DFT results

Np (P4/nmm, #129), biaxially strained by +2.4% in the (001) plane | DFT (r2SCAN) | strain normal to the (001) plane: -2.267 %
RhPt₅ (P4/mmm, #123), biaxially strained by +1.5% in the (001) plane | DFT (r2SCAN) | strain normal to the (001) plane: -2.026 %
ordered W₁.₅Mo₁.₅Pt (P4̄m2, #115), biaxially strained by +2.4% in the (001) plane | DFT (r2SCAN) | strain normal to the (001) plane: -3.044 %
Ti₄RuCo₄Ni (P4/mmm, #123), biaxially strained by -1.5% in the (001) plane | DFT (r2SCAN) | strain normal to the (001) plane: 1.059 %
FeIr8 (I4/mmm), +3% biaxial strain in the (001) plane | DFT (r2SCAN) | strain normal to the (001) plane: -2.496 %
Nb5Te2 (I4/mmm), -2% biaxial strain in the (001) plane | r2SCAN+D3(BJ) | strain normal to the (001) plane: 1.885 %
WPd₂Pt (I4/mmm, #139), biaxially strained by +4.5% in the (001) plane | DFT (r2SCAN) | strain normal to the (001) plane: -5.270 %
Pb₄SnSe₃Te₂ (I4mm, #107), biaxially strained by +2% in the (001) plane | hybrid DFT (HSE06) | strain normal to the (001) plane: -0.425 %
Y₃ZnGa₂ (I4/mmm, #139), biaxially strained by +3% in the (001) plane | DFT (r2SCAN) | strain normal to the (001) plane: -2.839 %
SnPbSeTe (P4/nmm, #129), biaxially strained by -1.5% in the (001) plane | rev-vdW-DF2 | strain normal to the (001) plane: 0.114 %
Zr₄N₅ (I4/m, #87), biaxially strained by -0.8% in the (001) plane | DFT (r2SCAN) | strain normal to the (001) plane: 0.596 %
CrCo3 (I4/mmm), -0.5% biaxial strain in the (001) plane | DFT (PBEsol) (remark: doubtful) | strain normal to the (001) plane: 0.491 %
AgAuZnSiS₄ (I4̄, #82), biaxially strained by +1% in the (001) plane | hybrid DFT (HSE06) | strain normal to the (001) plane: -1.196 %
SiC (P4̄m2, #115), biaxially strained by -0.5% in the (001) plane | DFT (r2SCAN) | strain normal to the (001) plane: 0.292 %
Zr₄MoN₄ (I4/m, #87), biaxially strained by -0.75% in the (001) plane | DFT (r2SCAN) | strain normal to the (001) plane: 0.273 %
Ag₃PS₄ (I4̄2m, #121), biaxially strained by -1% in the (001) plane | hybrid DFT (HSE06) | strain normal to the (001) plane: 1.396 %
AuAg8 (I4/mmm), +1% biaxial strain in the (001) plane | DFT (r2SCAN) | strain normal to the (001) plane: -1.418 %
TiRh (P4/mmm), +1% biaxial strain in the (001) plane | DFT (r2SCAN) | strain normal to the (001) plane: -1.355 %
Ag₂Bi₂ZrO₄Se₂ (I4/mmm, #139), biaxially strained by -1.5% in the (001) plane | DFT (r2SCAN) | strain normal to the (001) plane: 1.181 %
SrNiCoSn2 (P4/nmm), +0.5% biaxial strain in the (001) plane | DFT (r2SCAN) | strain normal to the (001) plane: -0.646 %
AgAlSe2 (P-4m2), +3% biaxial strain in the (001) plane | hybrid DFT (HSE06) | strain normal to the (001) plane: -3.514 %
W₅Ta (P4/mmm, #123), biaxially strained by -1% in the (001) plane | DFT (r2SCAN) | strain normal to the (001) plane: 0.845 %
CrCoPt6 (P4mm), -2% biaxial strain in the (001) plane | DFT (r2SCAN) | strain normal to the (001) plane: 2.192 %
MgCd₂Hg₂Se₅ (I4̄m2, #119), biaxially strained by -0.8% in the (001) plane | hybrid DFT (HSE06) | strain normal to the (001) plane: 1.129 %
MgMnSe₂ (P4̄m2, #115), biaxially strained by -1% in the (001) plane | DFT (PBEsol) | strain normal to the (001) plane: 1.499 %
VCoGe2 (P4/nmm), +1% biaxial strain in the (001) plane | DFT (r2SCAN) | strain normal to the (001) plane: -0.752 %
Gd₂AgZn (P4/mmm, #123), biaxially strained by -2% in the (001) plane | DFT (PBEsol) | strain normal to the (001) plane: 2.655 %
tetragonal tungsten bronze K₂LaNb₅O₁₅ (P4/mbm, #127), biaxially strained by -2.4% in the (001) plane | DFT (r2SCAN) | strain normal to the (001) plane: 0.975 %
stannite Cu₂HgSnSe₄, biaxially strained by -1% in the (001) plane | DFT (r2SCAN) | strain normal to the (001) plane: 1.342 %
GdBi₂O₄Cl (P4/mmm, #123), biaxially strained by -2% in the (001) plane | DFT (PBEsol) | strain normal to the (001) plane: 1.519 %
CuGaSnSe₄ (I4̄, #82), biaxially strained by +1% in the (001) plane | hybrid DFT (HSE06) | strain normal to the (001) plane: -0.891 %
Ti₃Ga (I4/mmm, #139), biaxially strained by +1% in the (001) plane | DFT (r2SCAN) | strain normal to the (001) plane: -0.893 %